Within r2SCAN on HSE06 geometries, a Nb substitutional on Hf adjacent to a vacant O site (Nb_Hf–Va_O) in monoclinic hafnium oxide (defect charge 0, S = 1/2, O position (4 × Hf, d_avg = 2.20 Å), ~C1 point symmetry) is found to have a total hafnium spin population of 0.04 electrons, a total niobium spin population of 0.76 electrons and a total oxygen spin population of 0.20 electrons.